| Compound | Space group | Case | Method | Result |
|---|---|---|---|---|
| Hf2AgCu | P4mm | (110) surface, 7.0 Å film | GAM | density of states within about 0.2 eV of the Fermi level 0.848 states/eV per atom |
| Sn2Cd2S2TeSe | Pmm2 | - | r2SCAN meta-GGA | calculated band gap 0.00 eV |
| Ag4SrGe2 | Cmmm | (100) facet, d_slab = 4.4 Å | HSE06 hybrid DFT | density of states within about 0.2 eV of the Fermi level 0.303 states/eV per atom |
| MnC2N2S2 | P-1 | neutral N-on-C antisite, 28-atom cell, from the pure elements | r2SCAN+rVV10 | formation energy 0.70 eV |
| HfZrNb2Sn2 | I4mm | (100) surface, 4.0 Å film | r2SCAN+SOC | density of states within about 0.2 eV of the Fermi level 1.298 states/eV per atom |
| Al2Cu8AgPt | P1 | In-on-Ag substitution (In_Ag), 1 out of 4 | DFT-LDA | density of states within about 0.4 eV of the Fermi level 0.294 states/eV per atom |
| PdCu2 | I4/mmm | (001) surface, 13.4 Å film | r2SCAN meta-GGA | mean distance to the nearest neighbour 2.508 Å; distance between the film's outermost nuclei 11.85 Å; shortest distance between two atoms 2.451 Å |
| YSc2Al | P4mm | In substituting for Al, 1 in 8 | r2SCAN meta-GGA | lattice constant a 3.396 Å; lattice constant c 8.514 Å; mean distance from the doped site to its 12 nearest neighbours 3.206 Å; change in volume per atom 0.750 % |